Calculated properties

HSEsol run on tetragonal lead titanate, Nb(Ti) defect, +2% (001) epitaxial strain, dopant fraction 1/8 (remark: doubtful) finished: total magnetic moment per cell = 0.500 μB, maximum spin magnetic moment on a single atom = 0.074 μB
revPBE run on TiBr3, Ru substituting for Ti in a sheet, 1 in 8 finished: total magnetic moment per cell = 5.999 μB, maximum spin magnetic moment on a single atom = 0.795 μB
PBEsol run on molybdenum diselenide, P(Se) defect in a sheet, 4.17% P substitution (remark: doubtful) finished: total magnetic moment per cell = 0.919 μB
vdW-DF-cx run on In₂SSe₂, Pb(In) defect (next to 1 S and 3 Se) in a sheet, 12.5% Pb substitution (remark: doubtful: the moment doesn't fit the electron count, so bands are partly filled on this k-mesh) finished: total magnetic moment per cell = 0.517 μB, maximum spin magnetic moment on a single atom = 0.102 μB
rSCAN run on CdZn₃S₂Se₂ (space group P3m1, no. 156), In(Zn) defect (site 1 of 3), 16.7% In substitution (remark: doubtful: the moment doesn't fit the electron count, so bands are partly filled on this k-mesh) finished: total magnetic moment per cell = 0.755 μB, maximum spin magnetic moment on a single atom = 0.180 μB
PBEsol run on ZrTi₃O₈ (space group Pm, no. 6), Ga(Ti) defect (site 1 of 3), substituted fraction x = 1/6 finished: total magnetic moment per cell = 0.999 μB, maximum spin magnetic moment on a single atom = 0.154 μB
r2SCAN run on rock-salt PbSe (space group Fm-3m), neutral Se vacancy, 32-atom cell (remark: doubtful: the moment doesn't fit the electron count, so bands are partly filled on this k-mesh) finished: total magnetic moment per cell = 0.729 μB, maximum spin magnetic moment on a single atom = 0.030 μB
AM05 run on moganite (silica), N(O) defect (site 2 of 3), 8.33% N substitution finished: total magnetic moment per cell = 1 μB, maximum spin magnetic moment on a single atom = 0.702 μB
PBEsol run on Mg₃Ti₂O₇ (space group Cmc2₁, no. 36), vanadium dopant on a titanium site, 25% V substitution finished: total magnetic moment per cell = 0.997 μB, maximum spin magnetic moment on a single atom = 0.891 μB
PBEsol+D3 run on InGaSeTe (space group P6̄m2, no. 187), Si(Ga) defect, biaxially strained by -0.5% in the ordered crystal's own (0001) plane, 1 out of 8 (remark: doubtful) finished: total magnetic moment per cell = 0.114 μB, maximum spin magnetic moment on a single atom = 0.022 μB
r2SCAN run on LiGe₂N₃ (space group Cmc2₁, no. 36), C(N) defect (4-fold site), substituted fraction x = 1/18 finished: total magnetic moment per cell = 1 μB, maximum spin magnetic moment on a single atom = 0.430 μB
PBE run on chalcopyrite copper aluminum disulfide, Zn(Cu) defect, substituted fraction x = 1/8 (remark: doubtful) finished: total magnetic moment per cell = 0.161 μB, maximum spin magnetic moment on a single atom = 0.015 μB